When In4TeSeS2 (Cm) is calculated with rev-vdW-DF2, the hole mass (harmonic mean over directions) is 0.156 m_e. When Mg4ZnO5 (C2/m) is calculated with WC, the hole mass (harmonic mean over directions) is 1.216 m_e. When ZnTe (F-43m, #216) is calculated with PBE, the hole mass (harmonic mean over directions) is 0.177 m_e. Measurements on ZnTe (F-43m) find a hole mass of 0.6 m_e (zinc blende, single value). When Li$_{2}$BrCl (P4/mmm, #123) is calculated with PBEsol, the hole mass (harmonic mean over directions) is 1.157 m_e. We ran r2SCAN+D3(BJ) on Li2CO3 (C2/m) (remark: doubtful) and found that its hole mass (harmonic mean over directions) is 2.572 m_e. We ran PW91 on Na$_{3}$LiH$_{4}$ (Pm-3m, #221) and found that its hole mass (harmonic mean over directions) is 1.034 m_e. We ran LDA on MgZnSi$_{2}$O$_{6}$ (I222, #23) and found that its hole mass (harmonic mean over directions) is 2.574 m_e. We ran PBE+D3(BJ) on NbOBrI (C2) (remark: doubtful) and found that its hole mass (harmonic mean over directions) is 8.001 m_e. We ran PBEsol on In2Al8P5Sb4As (Cm) and found that its hole mass (harmonic mean over directions) is 0.272 m_e and its energy of mixing from In2Al8P5Sb5 and In2Al8P5As5 in the Cm structure is 6.210 meV/atom. We ran rev-vdW-DF2 on an isolated sheet of MgCl$_{2}$ (Pmma, #51) (1 layer) and found that its hole mass (harmonic mean over directions) is 1.048 m_e. When YScAl3N5 (Cm) is calculated with PBEsol, the hole mass (harmonic mean over directions) is 0.577 m_e. We ran PBEsol on ScAlO$_{3}$ (R3c, #161) and found that its hole mass (harmonic mean over directions) is 1.058 m_e, its shear modulus (Hill average) is 103.3 GPa, its Young's modulus (Hill average) is 262.3 GPa, its elastic constant C11 is 383.5 GPa and its elastic constant C12 is 178.2 GPa. In experiments on ScAlO3 (perovskite, Pnma), the shear modulus is 140 GPa (isotropic aggregate value). We ran PBE on MgZn$_{3}$Si$_{4}$O$_{12}$ (C2, #5) (remark: doubtful) and found that its hole mass (harmonic mean over directions) is 2.975 m_e. When an isolated sheet of BN (P-6m2, #187) (2 layers) is calculated with GLLB-SC, the hole mass (harmonic mean over directions) is 3.120 m_e. We ran GFN1-xTB (tight binding) on bct C (I4/mmm, #139) and found that its hole mass (harmonic mean over directions) is 0.633 m_e and its highest zone-centre vibration of the computed cell is 1353 cm⁻¹. When C (diamond, Fd-3m) is measured, the hole mass is 1.1 m_e (300 K). We ran r²SCAN on Cu4InGaAl2O8 (P2/m, monoclinic) (remark: doubtful) and found that its hole mass (harmonic mean over directions) is 3.784 m_e. When Zn$_{5}$S$_{2}$Se$_{2}$Te (I-4m2, #119) is calculated with PBE+D3(BJ) (remark: doubtful), the hole mass (harmonic mean over directions) is 0.273 m_e. When In$_{2}$GaAsP$_{2}$ (Cc, #9) is calculated with PBEsol, the hole mass (harmonic mean over directions) is 0.128 m_e and the energy of mixing from Ga3AsP2 and In3AsP2 in the Cmc21 structure is 4.456 meV/atom. We ran PBE on Mg2Zn2SeTe3 (Pmm2) and found that its hole mass (harmonic mean over directions) is 0.550 m_e, its shear modulus (Hill average) is 17.04 GPa, its Young's modulus (Hill average) is 44.86 GPa and its highest zone-centre vibration of the computed cell is 276.6 cm⁻¹. When GeSb2Se2Te2 (R3m) is calculated with rev-vdW-DF2, the hole mass (harmonic mean over directions) is 0.294 m_e. When γ-InSe is calculated with r2SCAN+D4, the hole mass (harmonic mean over directions) is 0.191 m_e. As measured, it has a hole mass of 0.17 m_e (γ, along c, photoluminescence). When Mg$_{3}$ZnO$_{4}$ (Cmmm, #65) is calculated with PBEsol (remark: doubtful), the hole mass (harmonic mean over directions) is 1.599 m_e. When InGaAl2O6 (R3) is calculated with PBEsol (remark: doubtful), the hole mass (harmonic mean over directions) is 1.885 m_e. When Na$_{2}$AgCu$_{3}$Cl$_{6}$ (P31m, #157) is calculated with PBE+D4 (remark: doubtful), the hole mass (harmonic mean over directions) is 1.055 m_e.